Simulation summary

Task: estimate the r2SCAN result for MgMnPtO6 [P-31c].
Answer: sizes of spin moments (with spin-orbit coupling, Mn) 2.38 μB, sizes of spin moments (with spin-orbit coupling, Pt) 0.25 μB, sizes of spin moments (with spin-orbit coupling, O) 0.20 μB and net spin moment (with spin-orbit coupling) 1.10 μB per formula unit

Q: What does HSE06 give for OsBr2Cl6 [P2_1/c, no. 14]?
A: The computed band gap is 1.55 eV.

Q: What does r2SCAN give for NiCu2Zn5 [I4/mmm, no. 139]?
A: The interband ε2 (0.5 eV) is 63, the interband ε2 (0.75 eV) is 18, the interband ε2 (1 eV) is 8.8, the interband ε2 (1.25 eV) is 7.1, the interband ε2 (1.5 eV) is 7.2 and the interband ε2 (2 eV) is 15.

Task: estimate the r2SCAN+U shifted to the HSE06 gap result for FrCo(SO4)2 [P-1].
Answer: refractive index at 589 nm (at 53° from c) 1.76, refractive index at 589 nm (at 45° from b) 1.83 and refractive index at 589 nm (at 37° from a) 2.08

Q: What does r2SCAN give for CaY2Al9 [R-3m]?
A: The colour CIELAB (L*) is 84, the colour CIELAB (a*) is 3, the colour CIELAB (b*) is 0.00 and the colour CIELAB (C*) is 3.

Task: estimate the r2SCAN result for LiGa(SO4)2 [C2/m].
Answer: electron density of states mass 0.84 m_e, effective density of conduction states at 300 K 1.9e+19 per cm³, distance to the next conduction band 2.61 eV, hole mass 2.2 m_e, hole density of states mass 2.3 m_e and effective density of valence states at 300 K 8.8e+19 per cm³

Q: What does r2SCAN give for CsTlHfF6 [P312, no. 149]?
A: The field gradient Vzz (Hf) is 6.66 ×10²¹ V/m², the field gradient's asymmetry (Hf) is 0.00, the quadrupole coupling size (Hf) is 543 MHz, the highest NQR line (Hf) is 116 MHz, the field gradient Vzz (F) is 2.60 ×10²¹ V/m² and the field gradient's asymmetry (F) is 0.49.

Task: estimate the r2SCAN+rVV10 result for C12H8Eu2N4O14 [C2/c, no. 15].
Answer: magnetic moment 0.15 μB per atom

Q: What does HSE06 give for Pd8As2Se [C2/m, no. 12]?
A: The computed band gap is 0.00 eV.

Q: What does r2SCAN+rVV10 give for ordered Sr0.2Ca0.8Se [C2/m, no. 12]?
A: The elastic constant (C11) is 91.1 GPa, the elastic constant (C12) is 36.9 GPa, the elastic constant (C13) is 28.6 GPa, the elastic constant (C22) is 97.0 GPa, the elastic constant (C23) is 22.6 GPa and the elastic constant (C33) is 105 GPa.

Task: estimate the r2SCAN result for Sc2MoC2 [C2/c, no. 15].
Answer: resistivity times mean free path along worst axis 21.7 ×10⁻¹⁶ Ω m²

Task: estimate the r2SCAN result for MgIn4Ga [Pmmm, no. 47].
Answer: interband ε2 (0.5 eV) 124, interband ε2 (0.75 eV) 110, interband ε2 (1 eV) 74, interband ε2 (1.25 eV) 54, interband ε2 (1.5 eV) 44 and interband ε2 (2 eV) 19